Calculated properties

- ScWN3 [#148]: HSE06 calculated band gap 2.73 eV
- ZnTe, doped with 10^18.3 cm⁻³ P, grown at 1000 °C with anion share 0.4: r2SCAN (remark: in holes, at the solubility limit) log10 of the doping limit per cm³ 20.26
- ordered Na0.5Li1.5Se [#115]: r2SCAN+U ΔSCF estimate (by force constants at a structure that a learned potential relaxed and DFT didn't) estimated Stokes shift of Eu²⁺ 0.24 eV, estimated width of Eu²⁺'s emission band at 300 K 190 meV
- RbLaPt4 [#51]: r2SCAN+rVV10 net magnetic moment 0.00 μB per atom